Within revTPSS, TiSrSb (space group I4/mmm, No. 139) (on the lattice of SrScSb) is found to have a theoretical band gap of 0.00 eV. Within LDA, Pb₂SrO₂I₂ (space group C2/m, No. 12) (+1% biaxial strain in the (001) plane) is found to have a theoretical band gap of 2.29 eV. Within LDA, Ac₂CdO₄ (space group I4/mmm, No. 139) is found to have a theoretical band gap of 0.44 eV. Within GW (G₀W₀@PBE), CuNCO (space group Cmcm, No. 63) is found to have a theoretical band gap of 3.02 eV. Zn₄BeSe₅ (space group I-4, No. 82) was studied in DD-r2SCANH, where its theoretical band gap equals 3.33 eV. When unstrained Bi (R-3m) is measured, the smallest direct gap is 0.01 eV (0 K, L-point gap of a semimetal, indirect band overlap). Within HSE06, rhombohedral Bi (space group R-3m) (+1.6% biaxial strain in the (11-20) plane) is found to have a theoretical band gap of 0.00 eV. Within r2SCAN50, Pb₂CaBr₆ (space group C2/m, No. 12) is found to have a theoretical band gap of 6.49 eV. In experiments on unstrained ScN (Fm-3m), the band gap is 0.9 eV. rock-salt scandium(III) nitride (space group Fm-3m, No. 225) (+4.5% uniaxial strain along [111], other dimensions held) was studied in HSE06, where its theoretical band gap equals 0.87 eV.